formula & space group & case & method & result \\
\hline
HfNi6Ge6 & P6/mmm & - & r²SCAN & lattice parameter along the a axis 5.068 Å; c-axis lattice parameter 7.721 Å; D_calc 9.342 g/cm³; mean nearest-neighbour (NN) spacing 2.444 Å; shortest interatomic distance 2.419 Å \\
NbMn2S6 & C2/m & - & r²SCAN+D3(BJ) & lattice parameter along the a axis 12.99 Å; unit cell dimension b 3.347 Å; c-axis lattice parameter 8.045 Å; D_calc 3.951 g/cm³; mean nearest-neighbour (NN) spacing 2.346 Å; angle β between the conventional lattice vectors a and c 108.2 degrees \\
rhombohedral YAgSSe & R-3m, No. 166 & Br dopant on a S site (Br_S), 1 of 8 replaced & r²SCAN & lattice parameter along the a axis 4.398 Å; c-axis lattice parameter 33.86 Å; mean dopant-site bond length (CN = 4) 2.924 Å; atomic volume change ΔΩ/Ω0 1.211 % \\
orthorhombic Y2Pt3CuGa4 & C222, No. 21 & Sc dopant on an Y site (Sc_Y), 1 of 6 replaced & PBEsol & lattice parameter along the a axis 5.718 Å; unit cell dimension b 5.723 Å; c-axis lattice parameter 10.76 Å; mean dopant-site bond length (CN = 16) 3.224 Å; atomic volume change ΔΩ/Ω0 -1.046 % \\